Computed values

1. BiTeI/Bi₂Se₃ bilayer: HSE06 with r²SCAN's spin-orbit shift calculated bandgap of Bi₂Se₃ 0.915 eV, calculated bandgap of BiTeI 1.17 eV
2. I4/mmm K2HgO2(001) on P63/mmc GaSe(0001): r²SCAN+rVV10 with HSE06 band edges valence band offset Ev(K₂HgO₂) − Ev(GaSe) 0.880 eV, conduction band offset Ec(K₂HgO₂) − Ec(GaSe) 2.37 eV
3. Cmc21 Bi2GeO5(100) on I-42d ZnGeAs2(100), fit 2: r²SCAN+rVV10 work of separation W_sep 1.28 J/m^2, shortest interfacial contact distance 1.81 Å, interfacial dipole energy 0.700 eV
4. calcite-type AlBO₃: r2SCAN meta-GGA misfit strain for the best symmetry-preserving match to Si(111) 0.4 %, MCIA on the silicon (111) substrate for mismatch up to 2% 51 Å², misfit strain for the best simple symmetry-preserving match to Si(111) 13.8 %, misfit strain for the best simple lattice match to Si(111) 13.8 %
5. double-layer Bi₂Te₃: r²SCAN+rVV10 interlayer normal stiffness 33.1 GPa/nm, interlayer shear stiffness 17.2 GPa/nm, interlayer gap d_gap (nucleus to nucleus) 2.99 Å
6. film of SnSe(100) (Pnma) on orthorhombic OsP₂(010): r²SCAN+rVV10 work of separation W_sep 0.775 J/m^2, shortest interfacial contact distance 2.40 Å, interfacial dipole energy -1.19 eV
7. Fm-3m TiN(100) on I4/mmm Ca4Sb2O(001): r²SCAN+rVV10 with HSE06 band edges (remark: this method failed a lab check: a barrier's change between two metals on one substrate) n-type Schottky barrier 0.341 eV, p-type Schottky barrier 1.02 eV
8. film of C15 LuIr₂(100) on cubic ZrN(100): r²SCAN+rVV10 work of separation W_sep 2.83 J/m^2, shortest interfacial contact distance 2.10 Å, junction contact potential 2.81 eV
9. cubic NiAl(110) deposited on trigonal BaMg₂P₂(0001), lattice match 2: r²SCAN+rVV10 with HSE06 band edges (remark: this method failed a lab check: a barrier's change between two metals on one substrate) n-type Schottky barrier 0.329 eV, p-type Schottky barrier 1.43 eV
10. film of Td-WTe₂(001) on trigonal Mg₃Nb₆O₁₁(0001): r²SCAN+rVV10 shortest interfacial contact distance 2.73 Å, interfacial dipole energy 1.28 eV
11. F-43m CuI(110) on Fd-3m La2Zr2O7(110): r²SCAN+rVV10 work of separation W_sep 0.382 J/m^2, shortest interfacial contact distance 1.87 Å, interfacial dipole energy 0.944 eV
12. P21/c NdS2(100) on Fddd Ag2SeO4(011): r²SCAN+rVV10 with HSE06 band edges (remark: 4f levels left out) valence band offset Ev(NdS₂) − Ev(Ag₂SeO₄) 1.53 eV, conduction band offset Ec(NdS₂) − Ec(Ag₂SeO₄) 0.513 eV